DFT results

crystal; space group; case; method; remark; substitution energy [eV]
eulytite (Bi4O12Si3); -; rhenium incorporated on the bismuth sublattice, substituted fraction x = 1/8; r²SCAN; -; 3.36
ordered BaS0.2Se0.8; Immm, no. 71; phosphorus incorporated on the selenium sublattice (site 2 of 2), substituted fraction x = 1/20; HSE06; -; 3.31
Cs3GaP2 (cesium gallium phosphide); P21/c, no. 14; mercury incorporated on the gallium sublattice (site 1 of 2), substituted fraction x = 1/8; r²SCAN; doubtful; 1.47
ordered Mg0.25Cd0.75Se; P-43m, no. 215; bismuth incorporated on the selenium sublattice, substituted fraction x = 1/16; SevenNet-0 (machine-learned potential); -; 1.81
AuInSn; P42/mmc; Mg substituting for Sn, 1 in 8; PBEsol; doubtful; -0.69
monoclinic O3Sc2; -; ruthenium incorporated on the scandium sublattice (site 2 of 3), substituted fraction x = 1/12; SevenNet-l3i5 (machine-learned potential); -; 7.93
WMn2Si (tungsten manganese silicide); P4/mmm, no. 123; arsenic incorporated on the silicon sublattice, substituted fraction x = 1/8; HSE06; doubtful: it includes the strain energy of another functional's geometry; 1.21
PbSnSeTe; R-3m; Sb substituting for Te (next to 6 Pb), 1 in 8; r²SCAN; doubtful; 1.19
Co3Al3Si (cobalt aluminum silicide); R-3m, no. 166; gallium incorporated on the silicon sublattice, substituted fraction x = 1/4; MACE-MPA-0 (machine-learned potential); -; 0.17
Zn6SSe5; Pmm2; Te substituting for Se (site 2 of 3), 1 in 10; HSE06; -; 0.69
Br2I4NbRb2; C2/m, no. 12; selenium incorporated on the iodine sublattice (3-fold site), substituted fraction x = 1/16; HSE06; doubtful: it includes the strain energy of another functional's geometry; -0.16
Hf2S (hafnium sulfide); P63/mmc, no. 194; molybdenum incorporated on the hafnium sublattice, substituted fraction x = 1/16; WC; doubtful: it includes the strain energy of another functional's geometry; 1.82